{"compound": "ordered PtSn₀.₅Ge₀.₅O", "space_group": "Pc", "system": "2/2 SL", "method": "DFT-HSE06", "average distance between each Ge atom and its closest neighbour [angstrom]": 1.826, "average distance between each Sn atom and its closest neighbour [angstrom]": 2.030}